## reaction Ir(acac)(CO)2* → Ir(CO)2* + acac* on Ir(111) precovered with 2.5 acac per nm², 1.61 nm² cell, acac: acetylacetonate
harmonic transition-state theory on optB88-vdW//rev-vdW-DF2 results
remark: the same calculation in rev-vdW-DF2 missed its lab check on clean surfaces' barriers; DFT didn't follow the whole path; may be too fast, as any rise to the separated fragments isn't counted
log10 of the forward rate coefficient in s⁻¹ at 200 °C: -1.5
log10 of the forward rate coefficient in s⁻¹ at 300 °C: 0.9
log10 of the forward rate coefficient in s⁻¹ at 400 °C: 2.6
log10(sr) at 300 °C, with sr the reactive sticking coefficient without blocking by the layer: -4.6